DFT results

crystal & symmetry & case & theory & ΔE$_{LDA}$ vs. competing-phase mixture [meV per atom] \\
\hline
rhombohedral Li$_5$Ga$_2$ & No. 166 & compare: mixture & LDA against the same mixture & -4 \\
ZnSiO3 & Cmme & compare: mixture & LDA against the same mixture & 49 \\
cubic LiRuIn$_2$ & No. 225 & compare: mixture & LDA against the same mixture & 34 \\
LaNi2SbO6 & P63/m & compare: mixture & LDA against the same mixture & 29 \\
orthorhombic LiAlC & No. 62 & compare: mixture & LDA against the same mixture & -66 \\
Mo2Te3Se & R3m & compare: mixture & LDA against the same mixture & 12 \\
monoclinic MgBe$_3$SiC$_3$ & No. 11 & compare: mixture & LDA against the same mixture & 54 \\
orthorhombic Ra$_3$AsI$_3$ & No. 47 & compare: mixture & LDA against the same mixture & 65 \\
orthorhombic BiCuSeCl$_2$ & No. 62 & compare: mixture & LDA against the same mixture & 32 \\
orthorhombic MgAgSb (magnesium silver antimonide) & No. 63 & compare: mixture & LDA against the same mixture & 30 \\
orthorhombic LaMgAl & No. 74 & compare: mixture & LDA against the same mixture & 8 \\
hexagonal CaCuAs & No. 194 & compare: mixture & LDA against the same mixture & -97 \\
GeSiO4 & R3 & compare: mixture & LDA against the same mixture & 114 \\
rhombohedral Sr$_4$GeO$_6$ & No. 167 & compare: mixture & LDA against the same mixture & 49 \\
triclinic Y$_2$Th$_5$O$_{13}$ & No. 1 & compare: mixture & LDA against the same mixture & 67 \\
rhombohedral NaPbF$_3$ & No. 161 & compare: mixture & LDA against the same mixture & 26 \\
trigonal AgSbCl & No. 164 & compare: mixture & LDA against the same mixture & 148 \\
rhombohedral Mg$_3$TeSe$_2$ & No. 160 & compare: mixture & LDA against the same mixture & 55 \\
delafossite CuFeO2 & R-3m & compare: mixture & LDA against the same mixture & -12 \\
Sr(N3)2 & Fddd & compare: mixture & LDA against the same mixture & -70 \\
tetragonal Yb$_3$Ga$_4$Al$_5$ & No. 123 & compare: mixture & LDA against the same mixture & -14 \\
trigonal NaAgTiF$_6$ & No. 163 & compare: mixture & LDA against the same mixture & 36 \\
Pb2S3 & Pnma & compare: mixture & LDA against the same mixture & 133 \\
BiCuOTe & P4/nmm & compare: mixture & LDA against the same mixture & 29 \\